DFT results

According to r2SCAN+rVV10//rev-vdW-DF2, CHC on Al/Cu-terminated θ-CuAl2(101) (remark: the same calculation in rev-vdW-DF2 missed its lab check) has a formation energy (against CH4(g) and H2(g)) of 3.63 eV.
At the rev-vdW-DF2 level, N2H4 adsorbed on Ru(0001) precovered with 2,3-dimethylbutadiene at 1.3 molecules per nm² (1.59 nm² cell, dmbd: 2,3-dimethylbutadiene) shows a net Bader charge on the adsorbate of 0.14 e, a work function change on adsorption of -0.57 eV and a highest harmonic wavenumber of the adsorbate of 3342 cm-1.